Computed values

compound  symmetry  functional  formation enthalpy [eV atom⁻¹]  measured
2H-vanadium ditelluride  -  r²SCAN+rVV10  -0.4  -
RbAgC2  P4/mmm, no. 123  r²SCAN+D3(BJ)  0.3  -
BaPb2SrO4  Cmmm, no. 65  PBEsol  -1.9  -
A-type yttrium oxide  P-3m1, no. 164  SevenNet-0 (machine-learned potential)  -3.5  Y2O3 (Ia-3): formation enthalpy -1905.3 kJ/mol (298 K)
Ga2ScAsS3  Cm  PBEsol  -0.8  -
Rb2Au2SeS3  Amm2, no. 38  r²SCAN  -0.7  -
ZrTi3Ta4Si4  Amm2, no. 38  PET-OMAD-S (machine-learned potential)  -0.6  -
Ga3Pt2  P-3m1, no. 164  r²SCAN  -0.6  -
Sr2SnI6  C2/m  LDA  -1.8  -
CaMgAgAuGa  C2221, no. 20  r²SCAN  -0.4  -
Hg6SeSTe4  C2, no. 5  HSE06  -0.2  -
Zr4BiAs3Se4  Cm, no. 8  r²SCAN  -1.2  -